First-principles data

PBE0-D3(BJ)/SMD//B3LYP-D4 with no outer waters run on aqueous conversion of [La(C2H3O2)2(H2O)5]⁺ (distorted capped square antiprismatic, singlet, ligand bound by 4 carboxyl O) to [La(C2H3O2)2(H2O)7]⁺ (capped square antiprismatic, singlet, ligand bound by 2 carboxyl O), balanced by liquid water; ligand, in any protonation state: acetate (remark: not checked against measurements) finished: standard Gibbs energy change at 25 °C = 12.9 kJ mol⁻¹
r2SCAN molecular dynamics run on monolayer of MoS2, then modified (S replaced by 2 O: 5.7 per nm²), recoil ejection of SO2 from the surface, one trajectory at 0 K in a 1.40 nm² cell, SO₂ recoiling as a unit along the outward normal with 1.678 eV, with 2 S-O bonds to the surface and S 0.71 Å under the highest atom, departing fragment: kicked atoms with clinging ligands, less any broken away (remark: may be off, as the trajectory didn't conserve energy well) finished: upward displacement of the departing fragment at t = 596.02 fs = 3.51 angstrom
r2SCAN ΔSCF on r2SCAN+rVV10 geometries run on pristine InAs(110), Cl atom (bonded to In of the surface) of the adsorbed product of the step HfCl4 → HfCl3* + Cl*, 0.64 nm⁻² coverage (remark: its lab check passed, but had no case like this; the product may have lower forms) finished: Cl 2p3/2 core-level binding energy (CLBE, from the surface's pre-adsorption vacuum level, aligned to one measured peak) = 202.41 eV
HSE06 run on theta-Al2O3 [C2/m], N on O's site next to interstitial H, charge +1, spin 1/2, on the O site with 3 Al at a mean 1.79 Å, about C1 symmetry, nucleus: N with 3 Al at 1.82 to 1.91 Å, part of the defect and with the most spin (remark: this charge is never the stable one) finished: ¹⁴N principal hyperfine coupling constant (smallest in magnitude) = -15.3 MHz, ¹⁴N principal hyperfine coupling constant (middle by magnitude) = -15.6 MHz, largest-magnitude principal value of the ¹⁴N hyperfine tensor = 104 MHz, core-polarization contribution to the ¹⁴N isotropic hyperfine coupling constant = -39.3 MHz
transition-state theory on r2SCAN+rVV10 run on a-Hf₂Si₂O₅N₂, reaction Si-N + HCl → Si-Cl + H-N of one molecule with one Si-N bond, N bound to 3 Si is displaced from Si with 2 O and 2 N ligands, at a single representative 1.72 Å bond forming Si–N–Si angles of 109° and 128° (remark: not checked against measurements; a learned potential made the glass; other bonds change too; may be several orders of magnitude too high; the search is unsure in glasses with a metal; the attacked bond doesn't fully break; no tunnelling or back reaction) finished: common logarithm of the rate per bond in s⁻¹ at sorption equilibrium with 1 bar of gas at 25 °C = -29.8
optB88-vdW//rev-vdW-DF2 run on decomposition of surface-bound HCOO to surface-bound HCO and oxygen adatom on Pt(111) (remark: not checked against measurements) finished: ΔEr (each adsorbed species calculated separately) = 0.76 eV
HSE06 on r2SCAN geometries run on non-crystalline In–Ga–Zn oxide with [In]:[Ga]:[Zn] = 1:2:1, Ga atom (neighbours O at 1.84, 1.92 and 1.93 Å; nearest metal Ga at 2.85 Å; 3.09 Å from the defect) with the most spin in its sphere at an O vacancy holding one H (charge 0; as H on metal; the missing O was bonded to 1 In and 2 Ga; nearest metals Ga at 1.8 Å, Ga at 2.3 Å, Ga at 3.1 Å, In at 3.4 Å and Ga at 3.5 Å) (remark: not checked against measurements; a learned potential made the glass; this method's Ga and In couplings were 30 to 70% too small in two measured radicals; the isotropic part lacks core polarization; this form is never the stable one in HSE06) finished: A_iso(⁶⁹Ga) = 4143 MHz, ⁶⁹Ga hyperfine tensor principal component with the smallest absolute value = 4061 MHz, ⁶⁹Ga hyperfine principal value (intermediate in magnitude) = 4061 MHz, largest-magnitude ⁶⁹Ga A-tensor principal component = 4308 MHz
harmonic transition-state theory on r2SCAN+rVV10//rev-vdW-DF2 run on the reaction Ni(iPr-dad)2* → Ni(iPr-dad)* + iPr-dad* on Ni/Si-terminated NiSi(111) precovered with 0.6 iPr-dad per nm², 1.54 nm² cell, iPr-dad: 1,4-diisopropyl-1,4-diazabutadiene (remark: the same calculation in rev-vdW-DF2 missed its lab check on clean surfaces' barriers; the layer rearranges into a higher form than its reference, and a lower one may exist; DFT didn't follow the whole path; may be too fast, as any rise to the separated fragments isn't counted) finished: log10 of the forward rate constant in s⁻¹ at 200 °C = 5.3, log10 of the forward rate constant in s⁻¹ at 300 °C = 6.7, log10 of the forward rate constant in s⁻¹ at 400 °C = 7.7